Simulation summary

[r2SCAN+rVV10] amorphous InGaZnO4 with 6.9 OH per nm², surface O atom (bonded to Zn and Ga, and to Al of the adsorbate; 0.4 Å below the adsorbate-free surface's top heavy atom) beside intact adsorbed AlMe2(OiPr), coverage 0.86 per nm² (remark: one small patch, and a learned potential made the glass; the surface is metastable, as it has a lower form; a bond of the surface opens): O–Zn bond length = 1.90 angstrom, O–Ga bond length = 1.93 angstrom, surface–adsorbate O–Al bond length = 1.78 angstrom